compound	symmetry	system	method	maximum magnetocaloric entropy change per unit mass at 5 T [J/(kg K)]	volumetric ΔS_max magnitude (0–5 T) [mJ/(cm³ K)]
SrLaMnRhO6	R3	couplings: orders-hse06, transition: Curie, tesla: 5	classical Monte Carlo in a field (on HSE06's couplings and r2SCAN+U's moments)	3.5	24